Formula & Space group & System & Theory & Remark & Ionization potential [eV] \\
\hline
InGaSSe & R3m & sheet, 1 layer & LDA & doubtful & 6.06 \\
AgNO2 & Imm2 & sheet, 3 layers & LDA & - & 6.53 \\
Ga3Al2As5 & Imm2 & (100) surface, 8.1 Å film & SCAN & - & 5.38 \\
SnSi3 & R3m & (11-20) surface, 6.1 Å film, hydrogen-capped & PBEsol & - & 4.73 \\